Formula  System  Functional  Remark  Binding energy offset of the magnesium 2p3/2 photoemission peak from the substrate's own peak [eV]
clean MgO(100)  surface Mg atom (bonded to 5 O, and to C of the adsorbate; level with the adsorbate-free surface's top heavy atom) beside intact adsorbed hexafluoroacetylacetone (enol), adsorbate coverage of 0.71 per nm²  HSE06 ΔSCF on r²SCAN+rVV10 geometries  its lab check passed, but had no case like this; at best metastable, as a reacted form is lower; a bond of the surface opens  0.57